Calculated properties

Q: What does optB88-vdW give for the (001) face of Ba2IrO4 (I4/mmm, tetragonal) (slab thickness = 13.1 Å)?
A: The vacuum work function is 2.08 eV.

Q: What does DFT (PBE) give for the (100) face of white tin (Sn) (slab thickness = 5.9 Å)?
A: The vacuum work function is 3.91 eV.
As measured, it has a work function of 4.4 eV ((100) face).